DFT results

* low quartz (silicon dioxide), sodium in an interstitial position paired with substitutional boron on the silicon site, minimum-energy configuration at every charge state: DFT (r2SCAN) (remark: not checked against measurements) relaxation volume for q = +1, E<sub>F</sub> at the VBM 8.2 Å³, defect relaxation volume in charge state +1 at E<sub>F</sub> = E<sub>CBM</sub> 23.1 Å³